Compound  Space group  Case  Functional  Remark  Result
Ge2Si  C2/m  +1% biaxial strain in the (001) plane  AM05  -  energy relative to the unstrained cell 2.130 meV/atom; mean in-plane stress, positive in tension 1.532 GPa
Si7C4Ge3  Imm2  -3.6% biaxial strain in the (001) plane, other dimensions held  PBEsol  -  mean distance to the nearest neighbour 1.961 Å; shortest distance from C to its first shell of neighbours 1.861 Å; longest distance from C to its first shell of neighbours 1.895 Å
HgZnRb4Cl8  Pm, #6  -  vdW-DF-cx  -  theoretical band gap 3.1 eV
VO2 (vanadium(IV) oxide)  Pmc2_1, #26  -  PBE  not the ground state  density of states within about 0.4 eV of the Fermi level 0.670 states/eV per atom; largest spin moment on one atom 0.667 μB
SrFeCO2  P4/mmm  -4.5% uniaxial strain along [001], other dimensions held  PW91+U  -  net magnetic moment 0.4 μB per atom
Ga4Te2SeS  P3m1, #156  ordered P3m1 structure with 12% unlike-atom pairs  PBE+D3(BJ)  -  volume 26 Å³ per atom
L21 Co2FeSi  -  -  PW91  -  theoretical band gap 0.0 eV
BiCuS3  R3c, #161  P = 6 GPa  PBEsol  -  volume 18 Å³ per atom
HfSiO4 (hafnium orthosilicate)  F-43m, #216  -  PBEsol  doubtful  hole mass (harmonic mean over directions) 1.800 m_e
Ni8CoFe2Mn  Pmm2, #25  -1.2% uniaxial strain parallel to [010]  MEAM (force field)  -  volume 11 Å³ per atom
Ge2Sb2Se5  Cm, #8  -  PBE  -  mean distance from the Se site to its first shell of neighbours 2.892 Å
NiTiSi2  P4/mmm, #123  -  PBEsol  -  volume 12 Å³ per atom
L12 AgCu3  -  (001) plane strained biaxially by +2%  r2SCAN  doubtful  density of states within about 0.2 eV of the Fermi level 0.261 states/eV per atom
Mo3Nb3C4  P4mm, #99  P = 2.5 GPa  AM05  -  theoretical band gap 0.0 eV
ZrWSe2Te2  P2/m  -  PBEsol  -  bulk modulus 35 GPa
SnSi2O6  C222, #21  -1% uniaxial strain parallel to [010]  LDA  -  lattice constant a 5.160 Å; lattice constant b 9.336 Å; lattice constant c 5.851 Å; density 3.192 g/cm³; mean distance to the nearest neighbour 1.635 Å; shortest distance from O to its first shell of neighbours 1.596 Å